DFT results

[r2SCAN+rVV10] diarsenic triselenide (C2/m), bismuth replacing arsenic, Wyckoff letter i, multiplicity 4, bonded to 3 Se, mean bond length 2.47 Å: bismuth Bader net charge at a total defect charge of 0 = 1.06 e
[DFT (r2SCAN)] MgZn7Se8 (F-43m), bismuth replacing selenium, ordered alloy, 16e site, 4 Zn neighbours at a mean 2.47 Å: bismuth Bader net charge at a total defect charge of +1 = -0.12 e, bismuth Bader net charge at a total defect charge of 0 = -0.34 e, bismuth Bader net charge at a total defect charge of -1 = -0.53 e
[DFT (r2SCAN)] hawleyite (cadmium monosulfide), bismuth replacing sulfur (remark: this charge state isn't settled): bismuth Bader net charge at a total defect charge of +2 = 0.18 e
[r2SCAN+rVV10] zinc-blende GaSb (F-43m), Bi on Sb's site: bismuth Bader net charge at a total defect charge of 0 = -0.30 e